{"formula": "titanium on Sc sites in the Al₃Sc(111) / N-terminated WC-type TaN(0001) coincidence interface", "case": "substituting on the most compressed Sc site, one solute atom per 0.87 nm², matched at 1:4 surface cells, rotated by 0°, TaN strained by -1.6% and -1.6%", "xc": "r²SCAN", "remark": "not checked against measurements; an idealized interface, with no sites tried inside the TaN", "segregation energy from a substitutional site in bulk Al3Sc (negative if bound) [eV]": 0.14}
{"formula": "Mo substituting for Al at the Σ5 (310)[001] symmetric tilt grain boundary in L12 Al3Sc", "case": "substituting for Al 1.2 Å from the boundary plane, one solute atom per 1.06 nm²", "xc": "r²SCAN", "remark": "not checked against measurements", "segregation energy from a substitutional site in bulk Al3Sc (negative if bound) [eV]": -0.72}